Simulation summary

amorphous gallium zinc oxide with an atomic Ga:Zn ratio of 1:5, O atom (bonded to 1 Ga and 3 Zn; 3.25 Å from the defect) at an O vacancy holding one H (charge +1; as H on metal; the missing O was bonded to 4 Zn; nearest metals Zn at 1.8 Å, Zn at 1.9 Å, Zn at 2.6 Å, Zn at 2.7 Å and Zn at 3.1 Å) / HSE06 on r²SCAN geometries (remark: such values missed their lab check; a learned potential made the glass; the sign means little, as η is near 1) / quadrupole coupling C_Q of ¹⁷O: 2.97 MHz